Simulation summary

We ran r2SCAN on HSE06 geometries on Si on the C site paired with a Cl dopant on a C site (Si_C–Cl_C) in 4H-silicon carbide [#186] (4H polytype, charge +2, spin 1/2, on the hexagonal site of C and the quasi-cubic site of C, about Cs symmetry, nucleus: C with 4 Si at 1.84 to 1.88 Å, 1.84 Å from the atom with the most spin, mean of 2 alike) and found that its N↑ − N↓ in the atom's Voronoi cell is 0.025 electrons.
We ran PBEsol on HSE06 geometries on F on O's site next to La on Hf's site in monoclinic HfO2 [P21/c] (charge -1, spin 1/2, on the O site with 3 Hf at a mean 2.08 Å, about C1 symmetry, nucleus: F with 2 Hf at 2.12 to 2.20 Å, 1 La at 2.34 Å and 1 O at 2.42 Å, part of the defect, 2.12 Å from the atom with the most spin) (remark: this charge is never the stable one) and found that its N↑ − N↓ in the atom's Voronoi cell is 0.010 electrons.
We ran HSE06 on a F dopant on an O site paired with a F dopant on an O site (F_O–F_O) in ordered Hf0.5Zr0.5O2 [#7] (polar orthorhombic phase, Hf and Zr in alternate (001) planes, charge -1, spin 1/2, on the O site with 1 Hf and 2 Zr at a mean 2.11 Å and the O site with 1 Hf and 2 Zr at a mean 2.11 Å, about C1 symmetry, nucleus: Hf with 7 O at 2.04 to 2.26 Å, 5.79 Å from the atom with the most spin) (remark: this charge is never the stable one) and found that its N↑ − N↓ in the atom's Voronoi cell is 0.006 electrons and its atomic d spin population ρd (PAW sphere) is 0.005 electrons.
We ran PBEsol on HSE06 geometries on interstitial Cr paired with Au at a substitutional site (Cr_i–Au_Si) in silicon (charge +1, spin 1, about C3v symmetry, nucleus: Si with 3 Si at 2.33 Å and 1 Au at 2.36 Å, 4.95 Å from the atom with the most spin) (remark: may be spin-contaminated) and found that its N↑ − N↓ in the atom's Voronoi cell is -0.101 electrons.
We ran PBEsol on HSE06 geometries on Ti on Zr's site next to interstitial F in monoclinic ZrO2 [P21/c] (charge -2, spin 1/2, about C1 symmetry, nucleus: Zr with 7 O at 2.08 to 2.25 Å, 3.39 Å from the atom with the most spin) and found that its N↑ − N↓ in the atom's Voronoi cell is 0.014 electrons.
We ran r2SCAN on HSE06 geometries on a missing O atom paired with a N dopant on an O site (v_O–N_O) in A-lanthanum oxide (charge 0, spin 1/2, on the O site with 6 La at a mean 2.73 Å and the O site with 4 La at a mean 2.39 Å, about Cs symmetry, nucleus: La with 6 O at 2.30 to 2.74 Å, 5.66 Å from the atom with the most spin) and found that its N↑ − N↓ in the atom's Voronoi cell is 0.111 electrons.
When In on the P site (In_P) in indium phosphide (charge +2, spin 1, about C3v symmetry, nucleus: In with 4 P at 2.54 to 2.57 Å, 6.49 Å from the atom with the most spin, mean of 6 alike) is calculated with r2SCAN on HSE06 geometries (remark: the ground state is unsure), the N↑ − N↓ in the atom's Voronoi cell is 0.012 electrons.